Simulation summary

compound & system & functional & remark & result \\
\hline
reaction Ru(Me-amd)2* → Ru(CH3NC(CH2)NCH3)(Me-amd)* + H* on Ru(10-11) & Me-amd: N,N'-dimethylacetamidinate & optB88-vdW//rev-vdW-DF2 & this method puts whole depositions too far uphill & reaction energy (each species adsorbed separately) -0.37 eV \\
reaction Al(CH3CH(CH2)CH3)(Me-amd)* → Al(CH3CH(CH2)CH3)* + Me-amd* on Al-terminated θ-CuAl2(001) & Me-amd: N,N'-dimethylacetamidinate & rev-vdW-DF2 & this method puts whole depositions too far uphill & reaction energy (each species adsorbed separately) 0.23 eV \\
bare bixbyite In2O3(111) & ligand transfer O* + NbCl5 → O-NbCl4* + Cl*, which hands Cl to a top In atom (originally bonded to 5 O), 1.78 nm² cell & ωB97M-V//r2SCAN+rVV10 & not checked against measurements; other bonds change too & reaction energy (from the separated reactants to the product) -4.28 eV; reaction energy (from the separated reactants to the product, at the best site found) -3.80 eV \\
loss of one H atom from adsorbed HCO to the Al/Ir-terminated IrAl(110) surface, leaving CO* and H* & - & optB88-vdW//rev-vdW-DF2 & not checked against measurements & reaction energy (each species adsorbed separately) -1.03 eV \\
clean NiAl (110) facet & reaction MoO2Cl2 → MoOCl2* + O*, 0.92 nm² cell & RPBE//r2SCAN+rVV10 & not checked against measurements; other bonds change too & reaction energy (from the separated reactants to the adsorbed products) -0.29 eV \\
W (110), bare & reaction CH3O3S* → CH3O2S* + O* at a full inhibitor layer of methanesulfonic acid (bound by MeSO3H → CH3SO3* + ½ H2; 6.1 per nm²), 1.48 nm² cell & optB88-vdW//r2SCAN+rVV10 & r2SCAN+rVV10 missed its lab check on layers' densities and losses; the products may lie far above their lowest places & reaction energy (to the adsorbed products) -0.98 eV \\
amorphous SiO$_{2}$ surface bearing 4.1 OH groups per nm² & reaction [C2H3O2]* + MoF6 → F* + [C2H3O2]MoF5 at a full inhibitor layer of acetic acid (bound by AcOH + OH* → C2H3O2* + H2O; 3.4 per nm²), 1.45 nm² cell & HSE06-D3(BJ)//r2SCAN+rVV10 & not checked against measurements; one patch of a glass that a learned potential made; the slab has a lower form & reaction energy (from the separated reactants to the adsorbed products) -0.72 eV \\
Al(N(CH$_{3}$)$_{2}$)3(ad) + RhF$_{6}$(ad) → Al(N(CH$_{3}$)$_{2}$)3F(ad) + RhF$_{5}$(ad) on RhAl(110) (Al/Rh-terminated) & - & RPBE//rev-vdW-DF2 & this method puts whole depositions too far uphill & reaction energy (each species adsorbed separately) -3.11 eV \\
reaction MoH2(Cp)* → MoH(Cp)* + H* on Si-terminated Mo3Si(110) & - & r2SCAN+rVV10//rev-vdW-DF2 & this method puts whole depositions too far uphill & reaction energy (each species adsorbed separately) -0.11 eV \\
the reaction MoOF* → MoO* + F* on Mo(111) & - & optB88-vdW//rev-vdW-DF2 & this method puts whole depositions too far uphill & reaction energy (each species adsorbed separately) 0.24 eV \\
AlH$_{2}$(CH$_{3}$)* → AlH$_{2}$* + CH$_{3}$* on Al-terminated RuAl(100) & - & r2SCAN+rVV10//rev-vdW-DF2 & this method puts whole depositions too far uphill & reaction energy (each species adsorbed separately) 0.77 eV \\
amorphous Ta2O5 with 4.7 OH per nm² & reaction RuCpEt(CO)2 → Ru(C5H5)Et(CO)* + CO (RuCpEt(CO)2 = dicarbonyl(cyclopentadienyl)(ethyl)ruthenium), 1.27 nm² cell & ωB97M-V//r2SCAN+rVV10 & not checked against measurements; one patch of a glass that a learned potential made; the slab has a lower form & reaction energy (from the separated reactants to the adsorbed products) 0.37 eV; reaction energy (from the separated reactants to the separated products) 0.58 eV; desorption energy of the gaseous product 0.22 eV \\
CH$_{3}$C(ads) → CH$_{3}$(ads) + C(ads) on Si-terminated CoSi$_{2}$(111) & - & rev-vdW-DF2 & not checked against measurements; the surface itself rearranges & reaction energy (each species adsorbed separately) 0.55 eV \\
Mo(NH)F$_{5}$* → MoNF$_{5}$* + H* on the Mo/N-terminated β-Mo$_{2}$N(001) surface & - & RPBE//rev-vdW-DF2 & this method puts whole depositions too far uphill & reaction energy (each species adsorbed separately) -0.09 eV \\
clean GaN(0001) with N adatoms, strained by +1.5% in its plane & reaction 2 N (adatoms) → N2(g) (desorption of a group V dimer) at two adatoms in neighbouring hollows (bare N and bare N), not counting the cost of moving one adatom there from the 2×2 pattern, 1.08 nm² cell & rev-vdW-DF2//r2SCAN+rVV10 & not checked against measurements & reaction energy (to the separated products) -0.41 eV \\
amorphous WO$_{3}$ slab with a surface OH density of 4.1 per nm², modeling the native oxide on tungsten & reaction O-H* + HfCp2Cl2 → O-Hf(C5H5)Cl2* + CpH (HfCp2Cl2 = dichlorobis(cyclopentadienyl)hafnium), 1.46 nm² cell & HSE06-D3(BJ)//r2SCAN+rVV10 & not checked against measurements; one patch of a glass that a learned potential made & reaction energy (from the separated reactants to the adsorbed products) -0.96 eV; reaction energy (from the separated reactants to the separated products) -0.46 eV; desorption energy of the gaseous product 0.50 eV \\